Calculated properties

compound; space group; case; method; result
Pb2Ge3C; P3m1; keeping the Sn2Ge3C lattice; HSE06; DOS within ~0.2 eV of EF 0.107 states/eV per atom
AgCa2LiCl6; R3; at p = 2 GPa; N12; calculated E_gap 4.2 eV